Computed values

amorphous Y62Nb22La16 oxide; r2SCAN+rVV10 (remark: a learned potential made the glass); mass per unit volume 5.425 g/cm^3; Young modulus 110 GPa; mean number of nearest neighbours around a cation 6.53; average bond distance 2.276 Å; ΔE_f -3.61 eV atom⁻¹
amorphous Fe-B-Co (35 at.% B and 25 at.% Co, balance Fe); DFT-r2SCAN (remark: a learned potential made the glass); mass per unit volume 7.352 g/cm^3; mean coordination number ⟨r⟩ 11.8; average bond distance 2.358 Å; ΔE_f -0.0455 eV atom⁻¹
amorphous aluminum lanthanum strontium oxide (Al0.65La0.25Sr0.1O1.45); r2SCAN+rVV10 (remark: a learned potential made the glass); mass per unit volume 4.193 g/cm^3; Young modulus 94.7 GPa; mean number of nearest neighbours around a cation 5.11; average bond distance 2.121 Å; ΔE_f -3.38 eV atom⁻¹
amorphous As31Sb7Ge5Se57; r2SCAN+rVV10 (remark: a learned potential made the glass); mass per unit volume 4.528 g/cm^3; Young modulus 16.2 GPa; mean coordination number ⟨r⟩ 2.50; average bond distance 2.462 Å; ΔE_f -0.0812 eV atom⁻¹
amorphous Fe-B-Cr-Si (16 at.% B, 6 at.% Cr and 6 at.% Si, balance Fe); DFT-r2SCAN (remark: a learned potential made the glass); mass per unit volume 7.120 g/cm^3; mean coordination number ⟨r⟩ 12.1; average bond distance 2.497 Å; ΔE_f 0.0297 eV atom⁻¹
amorphous silicon germanium zinc oxide (Si0.61Ge0.34Zn0.05O1.95); r2SCAN+rVV10 (remark: a learned potential made the glass); mass per unit volume 2.818 g/cm^3; Young modulus 53.7 GPa; mean number of nearest neighbours around a cation 4.00; average bond distance 1.678 Å; ΔE_f -2.47 eV atom⁻¹
amorphous lanthanum barium oxide (La0.58Ba0.42O1.29); r2SCAN+rVV10 (remark: a learned potential made the glass); mass per unit volume 5.742 g/cm^3; Young modulus 50.5 GPa; mean number of nearest neighbours around a cation 5.74; average bond distance 2.537 Å; ΔE_f -3.31 eV atom⁻¹
amorphous aluminum silicon scandium oxide (Al0.54Si0.41Sc0.05O1.705); a learned potential; density (d) 2.599 g/cm^3; number density 76.15 atoms/nm³; mean cation co-ordination number 4.262